Simulation summary

formula & space group & method & ΔH$_{mix}$ relative to BaZn$_{2}$Si$_{2}$O$_{7}$ (Cmcm) and BaZn$_{2}$Ge$_{2}$O$_{7}$ (Cmcm) [meV/atom] \\
\hline
BaZn2SiGeO7 & P21/m & PBEsol & 0.162 \\